First-principles data

| Formula | System | Functional | Remark | Result |
|---|---|---|---|---|
| gaseous CH2NH2 | name: aminomethyl radical | ωB97X-D3(BJ) | - | Hirshfeld charge of the CH2 group -0.06 e; Hirshfeld charge of the NH2 group 0.06 e; spin population (Hirshfeld) of the CH2 moiety 0.75; spin population (Hirshfeld) of the NH2 moiety 0.25 |
| the aqueous cleavage of the Hf-O bond of HfF3-OSi(OH)3 (a cluster model of a silicate of Hf) by HF | 3 further explicit waters, etchant at 1 mol/L, a path on which the metal first binds the new group | ωB97M-V/SMD//B3LYP-D4 | this method missed its lab check; includes the metal's uptake of water; the metal may hold too few waters; forms with a further bridge, which can be much lower, were left out | Gibbs energy ΔG of the post-reactive complex relative to the reactants at infinite separation (25 °C) -100.3 kJ/mol |
| gaseous SiF4(thf) | name: tetrafluoro(tetrahydrofuran)silicon | binary-encounter-Bethe (BEB) theory on Hartree-Fock orbitals with an ωB97M-V threshold | not checked against measurements | maximum total electron-impact ionization cross section 16.0 Å²; incident electron energy at maximum ionization cross section 98 eV |
| rearranged form of bare β-Si3N4(0001), after replacing 2 N by 3 O at 2.0 places per nm² | reaction 2 N(surface) + 3/2 O2(g) → 3 O(surface) + N2(g), 1.50 nm² cell | RPBE//r2SCAN+rVV10 | not checked against measurements; a rebuilt layer, which a real surface needn't reach; its edge-sharing tetrahedra may be unusually reactive | avg. reaction energy, zero to current coverage -10.51 eV |
| dissociation of Ta(NH3)F5* into Ta(NH3)F4* and F* on N-terminated ε-TaN(10-11) | - | r2SCAN+rVV10//rev-vdW-DF2 | the same calculation in rev-vdW-DF2 missed its lab check | E_a from the adsorbed reactant 0.33 eV |
| Si3Ge (P-4m2) with Bi on 2.08% of the Si sites (7.5×10²⁰ cm⁻³) | ordered alloy, periodic array of neutral dopants, site beside 2 Si and 2 Ge, at the undoped r2SCAN lattice, site symmetry mm2 | r²SCAN | not checked against measurements; another form is close in energy, and other methods may prefer it | avg. NN bond length at the Bi atom 2.652 Å; shortest nearest-neighbour bond length at the bismuth atom 2.633 Å; maximum Bi–ligand bond length 2.671 Å; off-site displacement of the bismuth atom 0.01 Å; average nearest-neighbor distance of the replaced atom in the undoped crystal 2.379 Å |
| gaseous Si(SiCl3) | name: (trichlorosilyl)silicon | r2SCAN-D4//ωB97X-D3(BJ) | not checked against measurements | vertical ionization energy 7.93 eV; adiabatic ionization energy (AIE) including structural rearrangement of the cation 7.52 eV; VEA 1.16 eV; EA_ad 2.52 eV; anion vertical electron detachment energy (VEDE) 3.00 eV |
| isolated slab with 6 metal-atom layers built from bulk P21/c ZrO2 in the (001) orientation | with 4 H2O taken up on each face per 27 Å² cell | r2SCAN+rVV10 | not checked against measurements | average cation Bader charge in cation layer 1 from the surface (averaged over both surfaces) 2.68 e; average cation Bader charge in cation layer 2 from the surface (averaged over both surfaces) 2.67 e; average cation Bader charge in cation layer 3 from the surface (averaged over both surfaces) 2.67 e |